{"formula": "CaIrAl4Si2", "sg": "P4/mmm, #123", "xc": "hybrid DFT (HSE06)", "density of states within about 0.4 eV of the Fermi level [states/eV per atom]": 0.167}
{"formula": "PdCuZnAl", "sg": "P4mm", "xc": "hybrid DFT (HSE06)", "density of states within about 0.4 eV of the Fermi level [states/eV per atom]": 0.218}
{"formula": "BaCoSi", "sg": "P4/nmm", "xc": "DFT (r2SCAN)", "density of states within about 0.4 eV of the Fermi level [states/eV per atom]": 0.553, "spin polarisation near the Fermi level [%]": -10.63, "largest spin moment on one atom [μB]": 0.035}
{"formula": "Hf2O", "sg": "Pnnm, #58", "case": "chlorine incorporated on the oxygen sublattice, on 1 of 8 sublattice sites", "xc": "DFT (PBEsol)", "density of states within about 0.4 eV of the Fermi level [states/eV per atom]": 0.363}
{"formula": "rock-salt InP", "sg": "Fm-3m", "case": "As substituting for P, 1 in 27", "xc": "hybrid DFT (HSE06)", "remark": "doubtful", "density of states within about 0.4 eV of the Fermi level [states/eV per atom]": 0.327}
{"formula": "Hf2PdH2", "sg": "I4/mmm, #139", "case": "neutral palladium monovacancy, 25 atoms per supercell", "xc": "v2-sregTM", "density of states within about 0.4 eV of the Fermi level [states/eV per atom]": 0.574}
{"formula": "TaSnSSe3", "case": "two-dimensional (2D) nanosheet", "xc": "vdW-DF3-opt1", "density of states within about 0.4 eV of the Fermi level [states/eV per atom]": 0.336}
{"formula": "Zr3AgZn2", "sg": "P4/mmm", "case": "neutral Zr vacancy (8-fold site), 24-atom cell", "xc": "DFT (r2SCAN)", "density of states within about 0.4 eV of the Fermi level [states/eV per atom]": 0.841}
{"formula": "SrCaNi4Sn2", "sg": "P-6m2", "case": "In substituting for Sn, 1 in 8", "xc": "DFT (r2SCAN)", "density of states within about 0.4 eV of the Fermi level [states/eV per atom]": 0.628}
{"formula": "Cu4SnPb7", "sg": "P-43m", "xc": "PBEsol+D3", "remark": "doubtful", "density of states within about 0.4 eV of the Fermi level [states/eV per atom]": 0.586}
{"formula": "VMoPtNi", "sg": "Pmmm, #47", "case": "niobium incorporated on the vanadium sublattice, on 1 of 8 sublattice sites", "xc": "vdW-DF", "density of states within about 0.4 eV of the Fermi level [states/eV per atom]": 0.891}
{"formula": "MgHf2Pd9", "sg": "P4/mmm, #123", "xc": "r2SCAN+SOC", "density of states within about 0.4 eV of the Fermi level [states/eV per atom]": 0.488}